V_O carrying 2 extra H atoms near the amorphous SiO2/orthorhombic HfO2(100) interface, in orthorhombic HfO2, 0.7 Å from interface 1 by HSE06 (remark: one site in one model; this method missed its lab check) → isotropic Hf-177 hyperfine coupling of the atom with the most spin (charge state -1) -46.5 MHz